Calculated properties

compound  symmetry  method  mass density [g/cc]  energy above the convex hull of competing phases [meV per atom]  cohesion energy [eV atom⁻¹]  Fermi-level density of states [per eV per atom]
MnFeGe  P-3m1, no. 164  DFT (r2SCAN)  7.74  97  3.98  0.57
Co2AlGe2  P-3m1, no. 164  DFT (r2SCAN)  7.28  81  4.34  0.34
MnCo3Ge2  P-3m1  DFT (r2SCAN)  8.89  52  4.36  0.30
ordered Hf2.5Zr0.5C2  C2/m, no. 12  DFT (r2SCAN)  11.40  76  7.64  0.58